Calculated properties

bare TiN(100) versus amorphous SiO2 with 4.1 OH per nm², initial uptake of MoO2Br2 after the inhibitor butanethiol (100 Pa; a full layer wherever it stays), precursor at 10 Pa by transition-state theory on r²SCAN+rVV10 (no better than guessing on published processes) (remark: this method missed its lab check on sticking probabilities; first steps on ideal surfaces, not a film's selectivity; one patch of a glass that a learned potential made; the limits are for a further step that takes 1 s or no time; the slab has a lower form; this approach missed its lab check on selectivity; uptake on TiN(100) is rough) -> log₁₀ of uptake rate on TiN(100) over SiO<sub>2</sub> (lower limit, 250 °C) -10.4, log₁₀ of uptake rate on TiN(100) over SiO<sub>2</sub> (lower limit, 400 °C) -8.0, log₁₀ of uptake rate on TiN(100) over SiO<sub>2</sub> (lower limit, 550 °C) -7.2, upper limit of the base-10 logarithm of the uptake rate on TiN(100) relative to SiO<sub>2</sub> at 250 °C -8.0, upper limit of the base-10 logarithm of the uptake rate on TiN(100) relative to SiO<sub>2</sub> at 400 °C -6.1, upper limit of the base-10 logarithm of the uptake rate on TiN(100) relative to SiO<sub>2</sub> at 550 °C -5.6